crystal & symmetry & system & method & remark & result \\
\hline
the gas-phase reaction POCl3 → PCl3 + O & - & - & a collision-limit estimate on CCSD(T)//PBE0-D3(BJ) & not checked against measurements & log10 of the upper-bound first-order rate constant (s⁻¹) in the high-pressure limit at 200 °C -38.2; log10 of the upper-bound first-order rate constant (s⁻¹) in the high-pressure limit at 300 °C -28.5; log10 of the upper-bound first-order rate constant (s⁻¹) in the high-pressure limit at 400 °C -21.6 \\
Al & Fm$\bar{3}$m & interstitial H (H$_{\mathrm{i}}$), another low site, H next to 6 Al, 1.99 Å from the nearest ideal Al site & DFT (r2SCAN) & - & net Bader charge of hydrogen -1.45 e; H Bader volume 8.6 Å³ \\